crystal & symmetry & theory & remark & E$_{mix}$ (ref. Nb$_{5}$O$_{2}$ and Nb$_{5}$Se$_{2}$, both I4/mmm) [meV/atom] \\
\hline
Nb$_{10}$Se$_{3}$O & Amm2 & r2SCAN+rVV10 & doubtful: it includes the strain energy of another functional's geometry & 60.72 \\